Q: What does rev-vdW-DF2 give for Rh(CH2CHCH2)(CO)2* → Rh(CO)2* + CH2CHCH2* over RhSi(011) in the MnP structure type (b < a < c), Si-terminated, carrying 12.6 Si/nm² (1.58 nm² cell) (remark: this method missed its lab check on clean surfaces' barriers; an adsorbed state may be short-lived; the search may have missed a lower arrangement of the layer)?
A: The forward activation barrier from the adsorbed reactant is 0.28 eV.